DFT results

DFT (PBE) run on ordered Sr0.5Ca0.5ZrO3 [P4/mmm] finished: V/N = 14 Å³/atom